first transition state in the aqueous cleavage of the Sn-O bond of Sn(CH3)(OH)2-OSn(OH)2CH3 (a cluster model of a tin-oxo resist) by acetic acid, 3 further explicit waters, etchant at 1 mol/L, a path on which the metal first binds the new group; at this point: Sn-O forms and H transfer by B3LYP-D4/C-PCM (remark: the vibrations don't confirm a saddle) -> interatomic distance r(Sn-O) for the bond to the departing group 2.015 Å, modulus of the imaginary frequency ω_i 16 1/cm, incipient Sn–O bond length 3.457 Å, angle of the bond being formed to the leaving-group bond 70 deg
the intermediate in the aqueous cleavage of the Sn-O bond of Sn(OH)-OSnOH (a cluster model of SnO) by H3PO4, 3 further explicit waters, etchant at 1 mol/L, a path on which the metal first binds the new group; at this point: with the bond whole and a new group other than water on the metal by B3LYP-D4/C-PCM -> interatomic distance r(Sn-O) for the bond to the departing group 2.209 Å